compound	space group	system	method	remark	net magnetization [μB per atom]
SrMn$_{2}$SiGe	Cmcm	-	HSE06	-	1.69
Tl$_{2}$ReBr$_{6}$	C2/m	ultrathin sheet, thickness of 2 layers	HSEsol	not the ground state	0.33
Mn$_{2}$IrN	P$\bar{6}$m2	(11$\bar{2}$0) surface plane, thickness t = 4.0 Å	LDA	-	1.42
UAuSn	P6$_{3}$/mmc	(11$\bar{2}$0) surface plane, thickness t = 7.5 Å	PBEsol	-	0.98
CaFe$_{2}$Si$_{2}$	I4/mmm	(101) surface plane, thickness t = 10.8 Å	LDA	-	0.65
MnFeS$_{2}$	P$\bar{4}$m2	ultrathin sheet, 1-layer slab	rVV10	doubtful	0.25
Pu$_{2}$ZnPd$_{3}$	R$\bar{3}$m	-	LDA	-	1.89
Ti$_{5}$Mn$_{4}$Cu	P4/mmm	(110) surface plane, thickness t = 8.4 Å	WC	doubtful	0.51
Cs$_{2}$InCrI$_{6}$	Fm$\bar{3}$m	(110) surface plane, thickness t = 8.3 Å	PBEsol	not the ground state	0.30
TiVO$_{4}$	C222$_{1}$	(110) surface plane, thickness t = 9.2 Å	r2SCAN+D3(BJ)	-	0.17
FeRh$_{2}$Al$_{8}$	-	(001)-oriented film, thickness ≈ 11 Å, indices referred to the ordered cell, In substituted for the outermost Al	r²SCAN	doubtful	0.09
WFeIr$_{2}$	I4/mmm	(100) surface plane, thickness t = 3.8 Å	PBEsol	-	0.64
CoSb$_{2}$O$_{3}$Br$_{2}$	P$\bar{1}$	-	r²SCAN	not the ground state	0.38
HfCrFeAl	F$\bar{4}$3m	(110) surface plane, thickness t = 8.6 Å	PBEsol	doubtful	0.79
FeNi$_{4}$Al	C2/m	-	PBEsol+SOC	-	0.57
SmPtSi	I4$_{1}$md	-	mTASK	-	1.89